{"compound": "a-In–Ga–Zn–O with cation ratio In:Ga:Zn = 1:3:6", "system": "Zn atom (bonded to 3 O; to 4 O without the defect; 2.36 Å from the defect) at interstitial H (charge -1; as a hydroxyl; nearest metals Ga at 2.3 Å, Zn at 2.4 Å, Zn at 2.5 Å, Zn at 2.6 Å and Zn at 2.6 Å)", "method": "LAK on r²SCAN geometries", "remark": "such values missed their lab check; a learned potential made the glass; metals trap two of the electrons, and in HSE06 such forms are almost never as stable as charge +1; includes a lasting rearrangement of the glass", "QCC C_Q for Zn-67 [MHz]": 10.0}
{"compound": "reaction of HF with Si(NH2)3–NHCH3 (model compound for SiCN) that cleaves the Si–N linkage in aqueous solution", "system": "3 further explicit waters, etchant at 1 mol/L, associative path", "method": "ωB97M-V/C-PCM//B3LYP-D4", "remark": "this method missed its lab check; ωB97M-V's Si-N barriers are far below those from measured etch rates", "maximum Gibbs energy rise from the reactants or any minimum to a later transition state at 25 °C [kJ/mol]": 20.9, "lg(k/s⁻¹) per bond from Eyring theory at 25 °C and c(etchant) = 1 mol/L": 9.1}
{"compound": "a-In–Ga–Zn–O with cation ratio In:Ga:Zn = 1:1:4", "system": "O atom (bonded to 4 Zn at 1.93 to 2.01 Å), defect-free, quenched sample 1", "method": "LAK on r²SCAN geometries", "remark": "such values missed their lab check; a learned potential made the glass; the sign means little, as η is near 1", "nuclear quadrupole coupling constant C_Q of ¹⁷O [MHz]": -2.50}
{"compound": "amorphous SiO2 with 4.1×10¹⁴ OH/cm²", "system": "reaction O-H* + Ru(acac)2(CO)2 → O-Ru(acac)(CO)2* + Hacac (Ru(acac)2(CO)2 = bis(acetylacetonato)dicarbonylruthenium) at a full inhibitor layer of bis(dimethylamino)dimethylsilane (bound by SiMe2(NMe2)2 + H* → SiC4H12N* + C2H7N; 2.1 per nm²), 1.45 nm² cell, gas at 10 Pa", "method": "transition-state theory on ωB97M-V//r²SCAN+rVV10", "remark": "not checked against measurements; a structure isn't fully relaxed; from a constrained structure, not a true saddle; one patch of a glass that a learned potential made; the slab has a lower form; the top may be a constrained point on the way into the layer; with estimated vibrations", "log10 of the surface reaction rate constant relative to the adsorbed state, k in s⁻¹, T = 250 °C": -8.7}
{"compound": "splitting of the Ge–H bond in GeH(GeH3)2–H (a cluster mimicking Ge) on reaction with NH3 under aqueous conditions", "system": "3 further explicit waters, etchant at 1 mol/L, direct path with no adduct", "method": "ωB97M-V/C-PCM//B3LYP-D4", "remark": "this method missed its lab check; no saddle was found, so a constrained structure stands in for it", "free energy of activation for step 1 (Ge-H bond rupture with Ge-N bond formation) relative to the separate reactants at 25 °C [kJ/mol]": 180.9}
{"compound": "Mg at the Σ5 (210)[001] symmetric tilt grain boundary in bcc Mo", "system": "one solute atom per 0.89 nm²", "method": "PBEsol", "remark": "only its sign in r2SCAN was checked against measurements", "Rice-Wang change in cleavage work per impurity atom (negative when embrittling), impurity at its minimum-energy site on either cleaved surface [eV]": -1.81}
{"compound": "beta-Si3N4", "system": "Ge at an interstitial site, in the lowest form on its migration path", "method": "r²SCAN", "remark": "not checked against measurements", "lowest principal elastic dipole moment at charge 0 (positive sign: defect expands the lattice) [eV]": 3.3, "P2 (q = 0), elastic dipole tensor eigenvalue with P1 ≤ P2 ≤ P3 (positive for expansion) [eV]": 10.1, "P1 in the 0 charge state (elastic dipole principal values ordered P1 ≥ P2 ≥ P3, positive for dilatation of the crystal) [eV]": 10.1}
{"compound": "gaseous CoH(CH3O)(CO)2(NO)", "method": "ωB97M-V//ωB97X-D3(BJ)", "remark": "spin-contaminated; a species has a lower, rearranged form", "ground-state multiplicity": 1}
{"compound": "reaction Ru(acac)2(CO)2* → Ru(acac)2(CO)* + CO* on Ru(0001) precovered with 1.9 acac per nm²", "system": "1.59 nm² cell, acac: acetylacetonate", "method": "r²SCAN+rVV10//rev-vdW-DF2", "remark": "the same calculation in rev-vdW-DF2 missed its lab check on clean surfaces' barriers; the saddle has no imaginary mode on a rigid slab; it binds differently on the clean surface", "ΔΔE_TS (covered − clean, each vs. gas phase) [eV]": 1.12}
{"compound": "amorphous phase of InGaZnO4 (270 K/ps quench)", "system": "O atom (bonded to 1 In and 2 Ga; 3.17 Å from the defect) at an O vacancy (charge +2; the missing O was bonded to 1 In, 1 Ga and 2 Zn; nearest metals In at 2.2 Å, Ga at 2.4 Å, Zn at 2.4 Å, Zn at 2.5 Å and In at 3.6 Å)", "method": "HSE06 on r²SCAN geometries", "remark": "such values missed their lab check; a learned potential made the glass", "nuclear quadrupole coupling constant C_Q of ¹⁷O [MHz]": 6.18}
{"compound": "Ge dangling bond back-bonded to three Ge atoms near the GeO2/Ge(001) interface", "system": "1.5 Å into the Ge from interface 2, total charge 0, reaction: Ge-H → bare Ge + H in a nearby bond", "method": "HSE06 + transition-state theory with a kT/h prefactor", "remark": "one path at one site in one model; not checked against measurements", "common logarithm of the forward rate coefficient in s⁻¹, with zero-point correction, at 125 °C": -12.0, "common logarithm of the forward rate coefficient in s⁻¹, with zero-point correction, at 400 °C": -1.6, "log10 of the ZPE-corrected reverse rate constant in s⁻¹ at 125 °C": 5.3, "log10 of the ZPE-corrected reverse rate constant in s⁻¹ at 400 °C": 8.6}
{"compound": "the Σ3 (11-1)/(-1-15)[1-10] asymmetric tilt grain boundary in rock-salt TiC", "method": "RPBE", "remark": "not checked against measurements", "EGB [J/m²]": 1.990}